Relaxed structures from a DFT study of CH2CHCH adsorbed on Si-terminated MnP-type RhSi(011) (axes b < a < c) precovered with 10.1 Si per nm²

They can include metastable forms and reference structures, such as a clean host or a free molecule. Learned potentials proposed many of the starting structures, and made any amorphous part.

A slab (C3H4Rh48Si64), relaxed in rev-vdW-DF2 with the first 48 atoms held:
119
Lattice="13.2151 0 0 -5.5688 11.9845 0 0 0 25" pbc="T T F"
Si 12.645 1.027 6
Si 5.431 1.414 6
Si 7.949 4.023 6
Si 0.735 4.41 6
Si 3.253 7.019 6
Si 9.255 7.406 6
Si -1.443 10.016 6
Si 4.559 10.403 6
Rh 10.353 0.718 6.726
Rh 1.421 2.201 6.726
Rh 5.657 3.714 6.726
Rh 9.94 5.197 6.726
Rh 0.961 6.71 6.726
Rh 5.244 8.194 6.726
Rh -3.735 9.707 6.726
Rh 0.548 11.19 6.726
Rh 3.475 0.243 6.992
Rh 7.711 1.756 6.992
Rh -1.221 3.239 6.992
Rh 3.015 4.752 6.992
Rh 7.298 6.235 6.992
Rh -1.681 7.748 6.992
Rh 2.602 9.231 6.992
Rh 6.838 10.744 6.992
Si 3.701 2.543 7.718
Si 9.702 2.93 7.718
Si -0.995 5.539 7.718
Si 5.006 5.926 7.718
Si 7.524 8.535 7.718
Si 0.31 8.922 7.718
Si 2.828 11.531 7.718
Si -4.386 11.918 7.718
Si 0.161 2.173 8.795
Si 6.162 2.559 8.795
Si 8.68 5.169 8.795
Si 1.466 5.556 8.795
Si 3.984 8.165 8.795
Si -3.23 8.552 8.795
Si -0.712 11.161 8.795
Si 5.289 11.548 8.795
Rh 6.848 0.35 9.521
Rh 11.084 1.863 9.521
Rh 2.152 3.346 9.521
Rh 6.388 4.859 9.521
Rh -2.544 6.343 9.521
Rh 1.692 7.856 9.521
Rh 5.975 9.339 9.521
Rh -3.004 10.852 9.521
Rh 4.224 1.413 9.808
Rh 8.437 2.898 9.797
Rh -0.477 4.399 9.779
Rh 3.754 5.924 9.809
Rh 8.056 7.427 9.776
Rh -0.937 8.914 9.779
Rh 3.361 10.4 9.802
Rh 7.59 11.915 9.824
Si 1.94 1.1 10.504
Si 4.42 3.726 10.485
Si 10.438 4.091 10.471
Si -0.255 6.691 10.53
Si 5.777 7.09 10.488
Si 8.24 9.702 10.543
Si 1.079 10.07 10.484
Si 9.118 0.697 10.57
Si 5.638 0.408 11.575
Si 11.628 0.808 11.55
Si 0.938 3.453 11.605
Si 6.917 3.761 11.58
Si 9.488 6.388 11.588
Si 2.249 6.778 11.599
Si 4.819 9.394 11.612
Si -2.445 9.795 11.596
Rh 7.211 6.112 12.227
Rh -1.386 3.145 12.336
Rh -1.767 7.561 12.31
Rh 3.312 0.119 12.381
Rh 2.927 4.568 12.415
Rh 2.518 9.093 12.371
Rh 7.658 1.577 12.453
Rh 9.158 4.096 12.501
Rh -0.174 10.082 12.533
Rh 6.804 10.602 12.47
Rh 0.63 1.152 12.596
Rh 4.941 2.584 12.559
Rh 4.553 7.085 12.584
Rh 0.259 5.59 12.731
Rh 8.829 8.574 12.688
Rh 4.206 11.589 12.71
Si 2.632 2.256 13.346
Si -2.125 5.372 13.35
Si 1.808 11.295 13.311
Si 9.957 1.979 13.407
Si 5.309 4.942 13.378
Si 0.521 7.921 13.418
Si -4.168 10.834 13.388
Si 6.467 8.303 13.535
Si 11.692 0.191 14.286
Si 3.002 7.718 14.328
Si 6.162 1.522 14.381
Si -0.502 2.305 14.376
Si 7.432 4.745 14.383
Si -2.582 8.32 14.374
Si -0.788 11.521 14.435
Si 2.096 5.458 14.508
Si 8.09 6.909 14.66
Si 3.882 3.616 14.842
Si 5.438 10.072 14.813
Si 2.494 0.232 14.915
Si 3.055 10.027 14.922
Si 8.22 2.589 15.007
Si 0.006 4.546 14.996
Si -0.57 9.286 15.147
C -2.566 5.612 15.241
C 9.863 6.928 15.419
H 10.012 4.747 15.508
C -1.26 5.504 16.059
H -0.79 6.495 16.2
H 9.76 7.207 16.486
H -1.422 5.068 17.058

A slab (C3H4Rh48Si64), relaxed in rev-vdW-DF2 with the first 48 atoms held:
119
Lattice="13.2151 0 0 -5.5688 11.9845 0 0 0 25" pbc="T T F"
Si 12.645 1.027 6
Si 5.431 1.414 6
Si 7.949 4.023 6
Si 0.735 4.41 6
Si 3.253 7.019 6
Si 9.255 7.406 6
Si -1.443 10.016 6
Si 4.559 10.403 6
Rh 10.353 0.718 6.726
Rh 1.421 2.201 6.726
Rh 5.657 3.714 6.726
Rh 9.94 5.197 6.726
Rh 0.961 6.71 6.726
Rh 5.244 8.194 6.726
Rh -3.735 9.707 6.726
Rh 0.548 11.19 6.726
Rh 3.475 0.243 6.992
Rh 7.711 1.756 6.992
Rh -1.221 3.239 6.992
Rh 3.015 4.752 6.992
Rh 7.298 6.235 6.992
Rh -1.681 7.748 6.992
Rh 2.602 9.231 6.992
Rh 6.838 10.744 6.992
Si 3.701 2.543 7.718
Si 9.702 2.93 7.718
Si -0.995 5.539 7.718
Si 5.006 5.926 7.718
Si 7.524 8.535 7.718
Si 0.31 8.922 7.718
Si 2.828 11.531 7.718
Si -4.386 11.918 7.718
Si 0.161 2.173 8.795
Si 6.162 2.559 8.795
Si 8.68 5.169 8.795
Si 1.466 5.556 8.795
Si 3.984 8.165 8.795
Si -3.23 8.552 8.795
Si -0.712 11.161 8.795
Si 5.289 11.548 8.795
Rh 6.848 0.35 9.521
Rh 11.084 1.863 9.521
Rh 2.152 3.346 9.521
Rh 6.388 4.859 9.521
Rh -2.544 6.343 9.521
Rh 1.692 7.856 9.521
Rh 5.975 9.339 9.521
Rh -3.004 10.852 9.521
Rh 4.226 1.419 9.827
Rh 8.451 2.915 9.807
Rh -0.462 4.412 9.796
Rh 3.761 5.933 9.8
Rh 8.034 7.388 9.806
Rh -0.943 8.915 9.773
Rh 3.356 10.396 9.818
Rh 7.588 11.906 9.806
Si 1.924 1.096 10.53
Si 4.43 3.741 10.484
Si 10.461 4.09 10.468
Si -0.259 6.722 10.495
Si 5.778 7.063 10.506
Si 8.244 9.698 10.502
Si 1.076 10.066 10.488
Si 9.12 0.707 10.563
Si 11.659 0.823 11.545
Si 5.657 0.395 11.621
Si 0.968 3.414 11.633
Si 6.934 3.812 11.61
Si 9.447 6.363 11.568
Si 2.26 6.805 11.589
Si 4.794 9.393 11.605
Si -2.477 9.772 11.587
Rh -1.352 3.116 12.327
Rh -1.782 7.555 12.314
Rh 3.323 0.107 12.376
Rh 7.658 1.576 12.449
Rh 2.955 4.575 12.364
Rh 6.779 10.588 12.432
Rh 4.987 2.568 12.533
Rh 9.213 4.101 12.538
Rh 7.174 6.05 12.535
Rh 2.53 9.127 12.48
Rh -0.219 10.081 12.498
Rh 0.267 5.599 12.575
Rh 4.52 7.091 12.575
Rh 8.764 8.52 12.561
Rh 0.671 1.149 12.71
Rh 4.179 11.587 12.69
Si -4.191 10.762 13.316
Si 1.795 11.281 13.298
Si 9.957 1.953 13.436
Si 2.732 2.265 13.392
Si 5.217 4.916 13.353
Si -2.052 5.352 13.409
Si 0.554 7.909 13.382
Si 6.483 8.275 13.374
Si 11.694 0.176 14.197
Si 6.331 1.861 14.402
Si -0.568 2.344 14.422
Si 1.804 5.546 14.449
Si 3.058 7.709 14.414
Si -2.955 7.773 14.373
Si 8.337 5.189 14.461
Si -1.141 11.31 14.461
Si 3.728 9.966 14.796
Si 2.215 0.194 14.924
Si 3.633 3.929 14.859
Si -0.967 8.928 14.903
Si 8.399 2.887 15.037
Si 6.071 9.951 15.003
Si -0.441 4.712 15.087
C 1.426 11.222 15.187
Si 8.139 7.402 15.266
H 0.987 10.211 15.35
C 5.862 0.265 15.36
C 2.746 11.165 15.945
H 8.855 0.142 15.97
H 5.568 0.475 16.404
H 2.637 10.792 16.978

A slab (C3H4Rh48Si64), relaxed in rev-vdW-DF2 with the first 48 atoms held:
119
Lattice="13.2151 0 0 -5.5688 11.9845 0 0 0 25" pbc="T T F"
Si 12.645 1.027 6
Si 5.431 1.414 6
Si 7.949 4.023 6
Si 0.735 4.41 6
Si 3.253 7.019 6
Si 9.255 7.406 6
Si -1.443 10.016 6
Si 4.559 10.403 6
Rh 10.353 0.718 6.726
Rh 1.421 2.201 6.726
Rh 5.657 3.714 6.726
Rh 9.94 5.197 6.726
Rh 0.961 6.71 6.726
Rh 5.244 8.194 6.726
Rh -3.735 9.707 6.726
Rh 0.548 11.19 6.726
Rh 3.475 0.243 6.992
Rh 7.711 1.756 6.992
Rh -1.221 3.239 6.992
Rh 3.015 4.752 6.992
Rh 7.298 6.235 6.992
Rh -1.681 7.748 6.992
Rh 2.602 9.231 6.992
Rh 6.838 10.744 6.992
Si 3.701 2.543 7.718
Si 9.702 2.93 7.718
Si -0.995 5.539 7.718
Si 5.006 5.926 7.718
Si 7.524 8.535 7.718
Si 0.31 8.922 7.718
Si 2.828 11.531 7.718
Si -4.386 11.918 7.718
Si 0.161 2.173 8.795
Si 6.162 2.559 8.795
Si 8.68 5.169 8.795
Si 1.466 5.556 8.795
Si 3.984 8.165 8.795
Si -3.23 8.552 8.795
Si -0.712 11.161 8.795
Si 5.289 11.548 8.795
Rh 6.848 0.35 9.521
Rh 11.084 1.863 9.521
Rh 2.152 3.346 9.521
Rh 6.388 4.859 9.521
Rh -2.544 6.343 9.521
Rh 1.692 7.856 9.521
Rh 5.975 9.339 9.521
Rh -3.004 10.852 9.521
Rh 4.225 1.41 9.798
Rh 8.449 2.92 9.808
Rh -0.479 4.391 9.787
Rh 3.754 5.912 9.793
Rh 8.039 7.405 9.774
Rh -0.943 8.923 9.788
Rh 3.358 10.398 9.809
Rh 7.596 11.918 9.777
Si 9.121 0.721 10.526
Si 1.945 1.09 10.485
Si 4.428 3.717 10.514
Si 10.456 4.081 10.517
Si -0.264 6.715 10.459
Si 5.754 7.09 10.491
Si 8.252 9.69 10.518
Si 1.085 10.069 10.495
Si 5.645 0.413 11.581
Si 11.646 0.829 11.555
Si 0.957 3.401 11.61
Si 6.929 3.777 11.59
Si 9.433 6.379 11.576
Si 2.26 6.758 11.578
Si 4.793 9.375 11.634
Si -2.476 9.778 11.614
Rh 7.146 6.07 12.23
Rh -1.812 7.537 12.294
Rh 6.78 10.631 12.309
Rh 3.339 0.102 12.354
Rh 7.652 1.593 12.439
Rh -1.356 3.105 12.396
Rh 2.938 4.546 12.387
Rh 2.505 9.063 12.407
Rh 0.226 5.562 12.513
Rh -0.185 10.065 12.529
Rh 0.688 1.129 12.582
Rh 4.991 2.601 12.607
Rh 9.191 4.129 12.602
Rh 4.522 7.057 12.592
Rh 4.135 11.58 12.582
Rh 8.75 8.569 12.689
Si -4.227 10.831 13.329
Si 9.965 1.897 13.429
Si 2.694 2.246 13.363
Si -2.092 5.348 13.409
Si 0.509 7.857 13.351
Si 1.81 11.271 13.365
Si 5.328 4.948 13.468
Si 6.394 8.428 13.525
Si 2.936 7.589 14.347
Si 5.952 11.746 14.295
Si 6.208 1.462 14.379
Si -0.686 2.002 14.412
Si 7.724 5.042 14.393
Si 1.707 5.434 14.425
Si -2.784 7.939 14.38
Si -0.855 11.425 14.426
Si 3.643 3.888 14.842
Si 2.412 0.241 14.86
Si 8.247 2.706 14.919
Si -0.515 4.424 14.924
Si 3.061 9.897 14.891
Si 8.238 7.294 14.99
Si -0.742 9.056 15.042
Si 5.4 9.703 15.348
H 8.312 9.264 16.396
C 8.035 8.232 16.686
C 5.604 8.872 17.003
H 8.833 7.851 17.341
C 6.718 8.204 17.376
H 4.714 8.777 17.634
H 6.672 7.579 18.277

A slab (C3H4Rh48Si64), relaxed in rev-vdW-DF2 with the first 48 atoms held:
119
Lattice="13.2151 0 0 -5.5688 11.9845 0 0 0 25" pbc="T T F"
Si 12.645 1.027 6
Si 5.431 1.414 6
Si 7.949 4.023 6
Si 0.735 4.41 6
Si 3.253 7.019 6
Si 9.255 7.406 6
Si -1.443 10.016 6
Si 4.559 10.403 6
Rh 10.353 0.718 6.726
Rh 1.421 2.201 6.726
Rh 5.657 3.714 6.726
Rh 9.94 5.197 6.726
Rh 0.961 6.71 6.726
Rh 5.244 8.194 6.726
Rh -3.735 9.707 6.726
Rh 0.548 11.19 6.726
Rh 3.475 0.243 6.992
Rh 7.711 1.756 6.992
Rh -1.221 3.239 6.992
Rh 3.015 4.752 6.992
Rh 7.298 6.235 6.992
Rh -1.681 7.748 6.992
Rh 2.602 9.231 6.992
Rh 6.838 10.744 6.992
Si 3.701 2.543 7.718
Si 9.702 2.93 7.718
Si -0.995 5.539 7.718
Si 5.006 5.926 7.718
Si 7.524 8.535 7.718
Si 0.31 8.922 7.718
Si 2.828 11.531 7.718
Si -4.386 11.918 7.718
Si 0.161 2.173 8.795
Si 6.162 2.559 8.795
Si 8.68 5.169 8.795
Si 1.466 5.556 8.795
Si 3.984 8.165 8.795
Si -3.23 8.552 8.795
Si -0.712 11.161 8.795
Si 5.289 11.548 8.795
Rh 6.848 0.35 9.521
Rh 11.084 1.863 9.521
Rh 2.152 3.346 9.521
Rh 6.388 4.859 9.521
Rh -2.544 6.343 9.521
Rh 1.692 7.856 9.521
Rh 5.975 9.339 9.521
Rh -3.004 10.852 9.521
Rh 4.231 1.423 9.807
Rh 8.443 2.923 9.785
Rh -0.469 4.396 9.775
Rh 3.765 5.924 9.761
Rh 8.023 7.375 9.781
Rh -0.944 8.923 9.793
Rh 3.36 10.398 9.821
Rh 7.587 11.901 9.823
Si 9.112 0.717 10.529
Si 1.962 1.084 10.508
Si 4.446 3.727 10.507
Si 10.455 4.096 10.456
Si -0.286 6.719 10.474
Si 5.782 7.052 10.53
Si 8.233 9.673 10.539
Si 1.074 10.074 10.48
Si 11.638 0.799 11.542
Si 2.263 6.745 11.547
Si 5.602 0.396 11.621
Si 0.977 3.352 11.62
Si 6.908 3.845 11.63
Si 9.416 6.398 11.562
Si 4.801 9.381 11.6
Si -2.497 9.742 11.627
Rh 2.93 4.584 12.25
Rh 3.297 0.048 12.301
Rh -1.378 3.079 12.29
Rh -1.789 7.565 12.337
Rh 7.612 1.553 12.365
Rh 2.486 9.066 12.426
Rh 9.175 4.072 12.48
Rh 0.212 5.512 12.486
Rh -0.184 10.066 12.533
Rh 6.741 10.623 12.517
Rh 0.669 1.122 12.562
Rh 4.964 2.575 12.63
Rh 7.171 6.096 12.591
Rh 4.526 7.117 12.593
Rh 8.733 8.569 12.636
Rh 4.152 11.582 12.649
Si 5.184 4.938 13.322
Si 0.535 7.787 13.275
Si 1.788 11.341 13.258
Si 9.949 1.95 13.387
Si -2.087 5.306 13.378
Si -4.194 10.819 13.372
Si 6.425 8.323 13.466
Si 2.74 1.91 13.697
Si 11.649 0.24 14.284
Si -0.415 2.317 14.336
Si 1.731 5.363 14.348
Si 6.488 2.04 14.418
Si 8.598 5.322 14.442
Si -3.03 7.496 14.395
Si 2.964 7.463 14.37
Si 3.596 3.845 14.726
Si 3.103 9.745 14.758
Si 5.46 10.089 14.804
Si -0.835 10.68 14.778
Si 8.564 3.052 15.009
Si -0.927 8.366 15.015
Si -2.862 11.833 14.96
Si -0.46 4.631 15.085
Si 7.956 7.482 15.202
C 1.958 11.211 15.175
H 2.68 11.976 15.526
C 0.596 11.438 15.833
C 5.955 0.986 15.951
H 4.904 1.232 16.188
H 6.563 1.377 16.786
H 0.521 10.986 16.842

A slab (C3H4Rh48Si64), relaxed in rev-vdW-DF2 with the first 48 atoms held:
119
Lattice="13.2151 0 0 -5.5688 11.9845 0 0 0 25" pbc="T T F"
Si 12.645 1.027 6
Si 5.431 1.414 6
Si 7.949 4.023 6
Si 0.735 4.41 6
Si 3.253 7.019 6
Si 9.255 7.406 6
Si -1.443 10.016 6
Si 4.559 10.403 6
Rh 10.353 0.718 6.726
Rh 1.421 2.201 6.726
Rh 5.657 3.714 6.726
Rh 9.94 5.197 6.726
Rh 0.961 6.71 6.726
Rh 5.244 8.194 6.726
Rh -3.735 9.707 6.726
Rh 0.548 11.19 6.726
Rh 3.475 0.243 6.992
Rh 7.711 1.756 6.992
Rh -1.221 3.239 6.992
Rh 3.015 4.752 6.992
Rh 7.298 6.235 6.992
Rh -1.681 7.748 6.992
Rh 2.602 9.231 6.992
Rh 6.838 10.744 6.992
Si 3.701 2.543 7.718
Si 9.702 2.93 7.718
Si -0.995 5.539 7.718
Si 5.006 5.926 7.718
Si 7.524 8.535 7.718
Si 0.31 8.922 7.718
Si 2.828 11.531 7.718
Si -4.386 11.918 7.718
Si 0.161 2.173 8.795
Si 6.162 2.559 8.795
Si 8.68 5.169 8.795
Si 1.466 5.556 8.795
Si 3.984 8.165 8.795
Si -3.23 8.552 8.795
Si -0.712 11.161 8.795
Si 5.289 11.548 8.795
Rh 6.848 0.35 9.521
Rh 11.084 1.863 9.521
Rh 2.152 3.346 9.521
Rh 6.388 4.859 9.521
Rh -2.544 6.343 9.521
Rh 1.692 7.856 9.521
Rh 5.975 9.339 9.521
Rh -3.004 10.852 9.521
Rh 4.221 1.414 9.808
Rh 8.435 2.9 9.798
Rh -0.464 4.412 9.784
Rh 3.753 5.925 9.805
Rh 8.049 7.399 9.783
Rh -0.939 8.917 9.796
Rh 3.362 10.406 9.81
Rh 7.589 11.906 9.79
Si 1.927 1.089 10.53
Si 4.404 3.741 10.496
Si 10.431 4.087 10.505
Si -0.262 6.706 10.496
Si 5.798 7.063 10.513
Si 8.245 9.703 10.493
Si 1.079 10.076 10.478
Si 9.103 0.713 10.591
Si 11.659 0.797 11.534
Si 5.65 0.41 11.576
Si 1.01 3.426 11.635
Si 6.951 3.794 11.622
Si 9.468 6.339 11.591
Si 2.239 6.748 11.587
Si 4.797 9.383 11.603
Si -2.47 9.781 11.591
Rh -1.334 3.094 12.251
Rh 3.326 0.089 12.395
Rh 7.213 6.11 12.416
Rh -1.78 7.542 12.359
Rh 2.478 9.089 12.361
Rh 6.784 10.607 12.403
Rh 7.65 1.561 12.528
Rh 4.966 2.53 12.503
Rh 2.985 4.593 12.53
Rh 4.499 7.107 12.536
Rh 8.788 8.532 12.541
Rh -0.194 10.092 12.518
Rh 9.225 4.087 12.618
Rh 0.264 5.579 12.597
Rh 0.686 1.139 12.695
Rh 4.189 11.591 12.688
Si 5.268 4.923 13.246
Si -4.179 10.756 13.316
Si 1.804 11.285 13.323
Si 10.075 1.941 13.432
Si 2.712 2.237 13.385
Si -2.053 5.307 13.351
Si 0.502 7.922 13.374
Si 6.46 8.275 13.499
Si 11.803 0.219 14.249
Si 2.968 7.7 14.32
Si -0.516 2.423 14.371
Si -2.917 8.086 14.37
Si -0.802 11.473 14.416
Si 6.026 1.634 14.484
Si 7.649 4.872 14.583
Si 1.664 5.617 14.576
Si 5.446 10.107 14.689
Si 2.405 0.098 14.9
Si 8.426 2.606 14.919
Si 8.129 7.195 14.894
Si 3.062 10.025 14.899
Si 3.137 3.849 14.96
Si -0.826 9.103 15.03
Si -0.569 4.785 15.134
C 5.752 4.861 15.074
H 5.6 5.901 15.42
C 4.872 3.91 15.881
C 5.401 2.487 16.106
H 4.608 1.836 16.515
H 6.22 2.503 16.844
H 4.644 4.357 16.868

A slab (Rh48Si64), relaxed in rev-vdW-DF2 with the first 48 atoms held:
112
Lattice="13.2151 0 0 -5.5688 11.9845 0 0 0 25" pbc="T T F"
Si 12.645 1.027 6
Si 5.431 1.414 6
Si 7.949 4.023 6
Si 0.735 4.41 6
Si 3.253 7.019 6
Si 9.255 7.406 6
Si -1.443 10.016 6
Si 4.559 10.403 6
Rh 10.353 0.718 6.726
Rh 1.421 2.201 6.726
Rh 5.657 3.714 6.726
Rh 9.94 5.197 6.726
Rh 0.961 6.71 6.726
Rh 5.244 8.194 6.726
Rh -3.735 9.707 6.726
Rh 0.548 11.19 6.726
Rh 3.475 0.243 6.992
Rh 7.711 1.756 6.992
Rh -1.221 3.239 6.992
Rh 3.015 4.752 6.992
Rh 7.298 6.235 6.992
Rh -1.681 7.748 6.992
Rh 2.602 9.231 6.992
Rh 6.838 10.744 6.992
Si 3.701 2.543 7.718
Si 9.702 2.93 7.718
Si -0.995 5.539 7.718
Si 5.006 5.926 7.718
Si 7.524 8.535 7.718
Si 0.31 8.922 7.718
Si 2.828 11.531 7.718
Si -4.386 11.918 7.718
Si 0.161 2.173 8.795
Si 6.162 2.559 8.795
Si 8.68 5.169 8.795
Si 1.466 5.556 8.795
Si 3.984 8.165 8.795
Si -3.23 8.552 8.795
Si -0.712 11.161 8.795
Si 5.289 11.548 8.795
Rh 6.848 0.35 9.521
Rh 11.084 1.863 9.521
Rh 2.152 3.346 9.521
Rh 6.388 4.859 9.521
Rh -2.544 6.343 9.521
Rh 1.692 7.856 9.521
Rh 5.975 9.339 9.521
Rh -3.004 10.852 9.521
Rh 4.219 1.412 9.8
Rh 8.451 2.921 9.818
Rh -0.462 4.411 9.782
Rh 3.76 5.921 9.791
Rh 8.033 7.393 9.82
Rh -0.946 8.912 9.786
Rh 3.364 10.403 9.814
Rh 7.586 11.903 9.797
Si 1.927 1.09 10.526
Si 4.434 3.728 10.49
Si 10.464 4.098 10.456
Si -0.269 6.72 10.491
Si 5.774 7.062 10.53
Si 8.239 9.701 10.518
Si 1.077 10.074 10.482
Si 9.119 0.709 10.563
Si 11.655 0.804 11.544
Si 5.645 0.411 11.571
Si 0.969 3.405 11.618
Si 6.931 3.821 11.618
Si 9.451 6.382 11.59
Si 2.261 6.769 11.573
Si 4.816 9.386 11.614
Si -2.471 9.782 11.597
Rh -1.362 3.097 12.271
Rh 3.331 0.113 12.37
Rh 2.956 4.571 12.361
Rh -1.8 7.555 12.38
Rh 2.496 9.085 12.373
Rh 7.669 1.595 12.453
Rh 4.979 2.56 12.543
Rh 9.217 4.097 12.537
Rh 7.181 6.066 12.536
Rh -0.193 10.077 12.518
Rh 6.784 10.634 12.45
Rh 0.244 5.572 12.55
Rh 4.535 7.102 12.602
Rh 8.764 8.553 12.595
Rh 0.681 1.164 12.684
Rh 4.172 11.585 12.677
Si -4.172 10.806 13.335
Si 1.782 11.304 13.331
Si 9.98 1.944 13.436
Si 2.724 2.271 13.418
Si 5.22 4.909 13.369
Si -2.051 5.321 13.362
Si 0.519 7.887 13.368
Si 6.48 8.296 13.541
Si 11.723 0.22 14.271
Si 2.953 7.678 14.337
Si 6.186 1.518 14.367
Si -0.543 2.395 14.378
Si 1.751 5.523 14.447
Si -2.925 8.075 14.41
Si -0.825 11.444 14.428
Si 8.149 5.024 14.454
Si 5.418 10.094 14.717
Si 2.438 0.195 14.894
Si 3.612 3.963 14.87
Si 3.035 10.002 14.882
Si 8.256 2.663 14.989
Si -0.804 9.064 15.022
Si -0.488 4.74 15.098
Si 8.162 7.306 15.18
